At the HSE06 hybrid DFT level, the (110) surface plane of BiAuSr in F-43m (7.5 Å thin film) shows an ionization potential of 4.09 eV.
At the r2SCAN meta-GGA level, the (001) surface of BaTiO3 in C2/c (8.9 Å film) shows an ionization potential of 5.73 eV.
According to r2SCAN meta-GGA, the (11-20) surface of SrHOI in P63mc (10.5 Å film) has an ionization potential of 5.96 eV.
According to HSE06 hybrid DFT, the (100) surface plane of Pb2AcNaS4 in I4/mmm (8.9 Å thin film) has an ionization potential of 4.70 eV.
At the DFT (PBEsol) level, the (100) surface plane of ordered Ga0.4Al0.6As0.6Sb0.4 in Imm2 (4.1 Å thin film) shows an ionization potential of 4.92 eV.
According to HSE12, the (010) surface plane of AlIn2As2Sb in Cm (8.6 Å thin film) has an ionization potential of 5.43 eV.
At the mTASK level, the (100) surface plane of SnMgNa2Se4 in I-4 (13.8 Å thin film) shows an ionization potential of 6.15 eV.
At the r2SCAN+D4 level, a two-dimensional crystal of CdAg2P2S6 in C2/c (thickness of 2 layers) shows an ionization potential of 6.33 eV.
At the r2SCAN meta-GGA level, a film with its surfaces parallel to the (11-20) planes of ZnSnSbBi (≈9-Å-thick layer with the outermost Bi substituted by As, indices in the ordered crystal's lattice basis) shows an ionization potential of 4.69 eV.
According to r2SCAN meta-GGA, the (110) surface plane of PbZrO4 in I41/a (3.7 Å thin film) has an ionization potential of 6.90 eV.
According to HSE06 hybrid DFT, the (11-20) surface of InGaP2 in R-3m (9.9 Å film) has an ionization potential of 5.14 eV.
At the MGGAC level, the (010) surface plane of Li3BrI2 in Imm2 (13.1 Å thin film) shows an ionization potential of 7.42 eV.
At the MS-PBEl level, a two-dimensional crystal of SnW2S5Te in Cm (thickness of 2 layers) (remark: doubtful) shows an ionization potential of 5.76 eV.
At the DFT (PBEsol) level, the (110) surface plane of BeMgSe2 in I-42d (10.0 Å thin film) shows an ionization potential of 6.06 eV.
At the r2SCAN meta-GGA level, the (100) surface plane of SrLi2GeS4 in I-42m (16.3 Å thin film) shows an ionization potential of 6.73 eV.
According to TASK, the (010) surface plane of Cu2SiSe3 in Cc (17.4 Å thin film) has an ionization potential of 5.12 eV.
At the r2SCAN+SOC level, the (100) surface plane of InScSr in P4/nmm (12.3 Å thin film) shows an ionization potential of 3.28 eV.
At the HSE06+D3(BJ) level, a two-dimensional crystal of ThLi2Br6 in P-31m (1 ML) shows an ionization potential of 8.33 eV.
According to DFT (PBEsol), the (11-20) surface plane of Al3GaN3As in P3m1 (6.5 Å thin film) has an ionization potential of 4.56 eV.
According to BEEF-vdW, the (001) surface plane of rubidium perrhenate in I41/a (16.2 Å thin film) has an ionization potential of 7.85 eV.
At the DFT (PBEsol) level, the (10-10) surface plane of 4H-silicon carbide (10.7 Å layer with hydrogen surface passivation) shows an ionization potential of 4.97 eV.
At the MVS level, the (100) surface plane of AlB2P2As in I-4m2 (3.4 Å thin film) shows an ionization potential of 5.30 eV.
According to mBEEF, the (11-20) surface of RbPbTlBr6 in P312 (7.5 Å film) has an ionization potential of 7.22 eV.
At the DFT (PBEsol) level, the (11-20) surface plane of ordered Cd0.6Zn0.4S0.4Te0.6 in R3m (6.4 Å thin film) shows an ionization potential of 5.48 eV.
According to DFT-LDA, the (010) surface plane of HfIn2SiO7 in Cm (13.2 Å thin film) has an ionization potential of 7.13 eV.
According to MS-PBEl, the (110) surface plane of tin(II) sulfide in I4/m (11.8 Å thin film) has an ionization potential of 5.28 eV. Experimentally, SnS (Pnma) has an ionisation energy of 4.71 eV (single crystal, 300 K, XPS).
According to r2SCAN meta-GGA, the (100) surface plane of Ga2InAs2Sb in Imm2 (6.3 Å thin film) has an ionization potential of 4.98 eV.
At the r2SCAN+D3(BJ) level, the (100) surface plane of ZnBeS2 in Pna21 (6.2 Å thin film) shows an ionization potential of 6.49 eV.
At the HSE06 hybrid DFT level, the (010) surface plane of ordered GaP0.2As0.6Sb0.2 in Cm (6.0 Å thin film) shows an ionization potential of 5.38 eV.
At the MS1 level, a two-dimensional crystal of CrInS3 in Cmc21 (1 ML) shows an ionization potential of 6.48 eV.
According to r2SCAN meta-GGA, the (100) surface plane of ordered In0.5Ga0.25Al0.25Te in I-42m (12.4 Å thin film) has an ionization potential of 5.33 eV.
At the DFT (PBEsol) level, the (001) surface plane of CuCd2P2O8 in P-1 (6.5 Å thin film) shows an ionization potential of 6.47 eV.